Calculated properties

According to r2SCAN+rVV10, initially bare tetragonal SrTiO3(001), TiO2-ended, after replacing 5.0 O per nm² by 2 F each (1.21 nm² cell) (remark: a rebuilt layer, which a real surface needn't reach; from a provisional projection; the slab may be too thin) has a mean F-Sr ICOHP (added F bonded to 2 Sr and 2 Ti, with at least one of those over 0.6 Å above it) of -0.51 eV, a mean F-Sr bond order ICOBI (added F bonded to 2 Sr and 2 Ti, with at least one of those over 0.6 Å above it) of 0.05, a mean F-Ti ICOHP (added F bonded to 2 Sr and 2 Ti, with at least one of those over 0.6 Å above it) of -2.20 eV and a mean F-Ti bond order ICOBI (added F bonded to 2 Sr and 2 Ti, with at least one of those over 0.6 Å above it) of 0.24.